Simulation summary

With r²SCAN+rVV10, we obtain for C$_2$H$_8$CdCl$_3$N (space group P2$_1$/c) a mean Bader charge (N) of -1.10 e, a mean Bader charge (H) of 0.18 e, a mean Bader charge (Cd) of 1.20 e, a mean Bader charge (C) of 0.26 e and a mean Bader charge (Cl) of -0.68 e. Calculations on Au3InGaSn (space group P21/m) with DFT (r2SCAN) yield a plasma frequency of 6.34 eV, a rms Fermi velocity of 10.1 ×10⁵ m/s, a resistivity times mean free path of 13.1 ×10⁻¹⁶ Ω m², a lowest plasma frequency of 5.98 eV, a highest plasma frequency of 6.63 eV and a resistivity times mean free path along best axis of 12.0 ×10⁻¹⁶ Ω m². Calculations on Sn2OF5 (space group C2/m) with DFT (r2SCAN) yield a computed least direct gap of 3.13 eV and a computed band gap with spin-orbit coupling of 2.54 eV. With DFT (r2SCAN), we obtain for La2AgCuO2Te2 (space group P-4m2) a field gradient Vzz (Ag) of -1.44 ×10²¹ V/m², a field gradient's asymmetry (Ag) of 0.00, a field gradient Vzz (La) of 11.6 ×10²¹ V/m², a field gradient's asymmetry (La) of 0.00, a quadrupole coupling size (La) of 57.8 MHz and a highest NQR line (La) of 12.4 MHz.